Calculations on AlBN$_{2}$ (space group P-4m2, tetragonal) with PBEsol (remark: doubtful: it includes the strain energy of another functional's geometry) yield an energy of mixing from BN and AlN in the F-43m structure of 336.1 meV/atom. With PW91, we obtain for AlB$_{3}$N$_{4}$ (space group P-43m, cubic) (remark: doubtful: it includes the strain energy of another functional's geometry) an energy of mixing from BN and AlN in the F-43m structure of 291.4 meV/atom.